Q: What does r²SCAN+SOC give for InKSiSe2S (C2/m)?
A: The SOC-induced valence-band spin splitting is 0.00 meV, the spin-splitting parameter α of the valence band is 0.00 eV Å, the conduction-band spin splitting is 0.00 meV and the conduction-band spin-splitting coefficient α is 0.00 eV Å.

Task: estimate the r²SCAN shifted to the HSE06 gap result for CuBaF4 (Cmc21).
Answer: refractive index n along [100] at λ = 589 nm 1.52, index of refraction along b at a wavelength of 589 nm 1.58 and refractive index along the c axis at 589 nm 1.59

Task: estimate the r2SCAN meta-GGA result for Ni14CrSb (P4/mmm).
Answer: formation energy per atom 0.01 eV atom⁻¹

Q: What does r2SCAN meta-GGA give for Mg4Ag3Al (P4/mmm)?
A: The B0 is 66 GPa.

Q: What does r2SCAN meta-GGA give for Ni2LaBaP2 (P-3m1)?
A: The Ba-site Vzz is -17.4 ×10²¹ V/m², the EFG asymmetry parameter η at the Ba site is 0.00, the Ba quadrupolar coupling constant CQ (absolute value) is 99.4 MHz, the highest nuclear quadrupole resonance frequency of barium is 49.7 MHz, the La-site Vzz is -6.28 ×10²¹ V/m² and the EFG asymmetry parameter η at the La site is 0.00.

Q: What does r2SCAN meta-GGA give for BiPd15Sc4 (P4/mmm)?
A: The calculated band gap with SOC is 0.00 eV.

Task: estimate the r2SCAN meta-GGA result for IrAl6Si2 (P-62m).
Answer: color coordinate L* 83, CIELAB a* (+ red, − green) -1, b* -3 and C* 4

Task: estimate the r2SCAN meta-GGA result for InLiI4 (P21/c).
Answer: r2SCAN gap without SOC 2.66 eV

Q: What does r2SCAN meta-GGA give for Y2Rh5AlB2 (P4/mbm)?
A: The average partial charge on yttrium by Bader partitioning is 1.69 e, the average partial charge on rhodium by Bader partitioning is -0.91 e, the average partial charge on aluminum by Bader partitioning is 1.54 e and the average partial charge on boron by Bader partitioning is -0.19 e.

Q: What does HSE06 hybrid DFT give for TiP2S6 (R3)?
A: The calculated Eg (direct) is 2.21 eV and the calculated band gap with SOC is 2.13 eV.

Task: estimate the r2SCAN meta-GGA result for Ti4In3Al (P4/mmm).
Answer: net magnetic moment μ 0.00 μB per atom

Q: What does r2SCAN meta-GGA give for Sc3CoRh2 (P-3m1)?
A: The net magnetic moment μ is 0.00 μB per atom.

Q: What does r2SCAN meta-GGA give for IrLaSi (P21/c)?
A: The real permittivity ε′ at 633 nm is 8.6 and the ε″(633 nm) is 18.

Task: estimate the r2SCAN meta-GGA result for GaNiTi (P63/mmc) (remark: metallic, and in good metals electrons carry most of the heat).
Answer: B/G ratio 2.11, vl 5.93 km/s, transverse wave speed cT 3.19 km/s, mean sound velocity vm 3.56 km/s, Debye temperature θD 445 K and minimum lattice contribution to the thermal conductivity 1.2 W m-1 K-1

Task: estimate the r2SCAN meta-GGA result for AlPd2Ba5O11 (Pnma).
Answer: average partial charge on barium by Bader partitioning 1.59 e, average partial charge on palladium by Bader partitioning 1.49 e, average partial charge on aluminum by Bader partitioning 2.54 e and average partial charge on oxygen by Bader partitioning -1.22 e

Task: estimate the r²SCAN+rVV10 result for In2Tl3Br6 (C2/m).
Answer: ε″ (interband, 0.5 eV) 0.00, ε″ (interband, 0.75 eV) 0.00, ε″ (interband, 1 eV) 0.00, ε″ (interband, 1.25 eV) 0.00, ε″ (interband, 1.5 eV) 0.02 and ε″ (interband, 2 eV) 2.3

Q: What does HSE06 hybrid DFT give for CoPaO4 (P4/nbm)?
A: The maximum absolute site-projected moment within Co spheres is 2.99 μ_B and the maximum absolute site-projected moment within O spheres is 0.12 μ_B.

Task: estimate the r²SCAN+U result for Mn2LaCaO6 (Pmn21).
Answer: magnetisation μ0M 0.73 T and spin polarization ratio at the Fermi level 100 %

Q: What does r²SCAN+U give for ThCr2NaO8 (I-4m2)?
A: The number of 2p electrons per oxygen atom in filled states is 4.7 and the O 2p-band center vs. VBM (occupied states) is -4.17 eV.

Task: estimate the r2SCAN meta-GGA result for Ta5VIr2 (P-4m2).
Answer: plasma frequency 3.72 eV, r.m.s. Fermi speed 4.96 ×10⁵ m/s, λ × ρ0 18.1 ×10⁻¹⁶ Ω m², minimum plasma frequency 3.71 eV, ωp,max 3.74 eV and product of resistivity and electron mean free path along the most favourable axis 17.9 ×10⁻¹⁶ Ω m²

Task: estimate the r2SCAN meta-GGA result for AuRhSr6Ba2 (Fm-3m).
Answer: Ba 5d projected DOS at the Fermi level (states/eV per Ba atom) 0.81, Sr 4d projected DOS at the Fermi level (states/eV per Sr atom) 0.44, Rh 4d projected DOS at the Fermi level (states/eV per Rh atom) 0.12 and Au 5d projected DOS at the Fermi level (states/eV per Au atom) 0.023

Task: estimate the r²SCAN+U result for PuAcNa2O6 (P21/c).
Answer: energy above the convex hull 51 meV/atom and crystallographic density Dx 6.83 g cm⁻³

Q: What does r2SCAN meta-GGA give for Co5Y2Ge4 (Fmmm)?
A: The Y-site Vzz is 2.24 ×10²¹ V/m², the EFG asymmetry parameter η at the Y site is 0.13, the Ge-site Vzz is 12.2 ×10²¹ V/m², the EFG asymmetry parameter η at the Ge site is 0.70, the Ge quadrupolar coupling constant CQ (absolute value) is 57.7 MHz and the highest nuclear quadrupole resonance frequency of germanium is 9.23 MHz.

Task: estimate the r²SCAN+rVV10 result for ScNaPo2 (R-3m).
Answer: energy above the convex hull 0.0 meV/atom, cohesive energy of the solid 3.68 eV atom⁻¹, crystallographic density Dx 6.57 g cm⁻³ and ΔEf with SOC -1.021 eV atom⁻¹

Task: estimate the HSE06 hybrid DFT result for YNdI6 (C2) (remark: 4f levels left out).
Answer: calculated Eg (direct) 3.45 eV, calculated band gap with SOC 3.11 eV and calculated Eg^dir (with SOC) 3.32 eV

Q: What does r2SCAN meta-GGA give for Al4Gd4O11 (Pm)?
A: The band gap pressure coefficient is 6.1 meV/GPa, the calculated dE_g/d ln V is -1.10 eV, the calculated logarithmic volume derivative of the minimum direct bandgap is -1.04 eV, the relative change in magnetic moment per unit volumetric strain, (dM/M)/(dV/V) is 0.02 and the bulk modulus of elasticity is 180 GPa.

Task: estimate the r²SCAN+rVV10 result for ordered ZnI0.5Br1.5 (Pmm2).
Answer: energy above the convex hull 12 meV/atom, cohesive energy of the solid 2.46 eV atom⁻¹, crystallographic density Dx 4.60 g cm⁻³ and ΔEf with SOC -0.908 eV atom⁻¹

Task: estimate the HSE06 hybrid DFT result for In2MnTlO6 (P1).
Answer: calculated band gap 1.58 eV

Task: estimate the r²SCAN shifted to the HSE06 gap result for RhPSe (P213).
Answer: α_dir(589 nm) 0.00 per μm and ideal PCE at 0.5 μm absorber thickness (direct transitions only) 17.2 %

Q: What does r2SCAN meta-GGA give for Sn2AgCoSc2 (P3m1)?
A: The dNN(Co–Sn) is 2.64 angstrom, the dNN(Ag–Sn) is 2.71 angstrom, the dNN(Sc–Co) is 2.87 angstrom and the dNN(Sc–Ag) is 2.89 angstrom.

Q: What does r²SCAN+rVV10 give for ordered LaSb0.5As0.5 (R-3m)?
A: The rigidity modulus is 38.1 GPa, the E is 95.2 GPa, the Poisson's ratio is 0.25, the crystallographic density Dx is 6.15 g cm⁻³, the bulk modulus of elasticity is 63.8 GPa and the universal anisotropy factor AU is 1.1.

Q: What does r2SCAN meta-GGA give for ordered Ba0.5Sr0.5MoO4 (I-4m2)?
A: The rigidity modulus is 17.1 GPa, the E is 46.7 GPa, the Poisson's ratio is 0.37, the crystallographic density Dx is 4.19 g cm⁻³, the bulk modulus of elasticity is 59.3 GPa and the universal anisotropy factor AU is 11.